Computed values

cleavage of hydrogen from surface-bound CH3C, with CH2C and H both staying adsorbed, on Mo3Si(110) terminated by silicon; optB88-vdW//rev-vdW-DF2 (remark: the same calculation in rev-vdW-DF2 missed its lab check); E_TS − E_IS, with the adsorbed reactant as initial state: 0.61 eV
the reaction C2H4* → CH2CH* + H* on Ru(0001); r2SCAN+rVV10//rev-vdW-DF2 (remark: the same calculation in rev-vdW-DF2 missed its lab check); E_TS − E_IS, with the adsorbed reactant as initial state: 0.28 eV; saddle-point energy with respect to the gaseous reactant: -1.44 eV